## NbTaHfN3 in Cm, monoclinic
LDA results
remark: doubtful: it includes the strain energy of another functional's geometry
heat of formation: -1.69 eV/atom

## GaInAg2Se4 in I-4, tetragonal
PBEsol results
remark: doubtful: it includes the strain energy of another functional's geometry
heat of formation: -0.38 eV/atom

## β-ZrSi in Cmcm
PBE results
heat of formation: -0.95 eV/atom
measured: ZrSi (phase not stated): formation enthalpy -160 kJ/mol

## ScYN2 in Pmmn, orthorhombic
LDA results
heat of formation: -2.15 eV/atom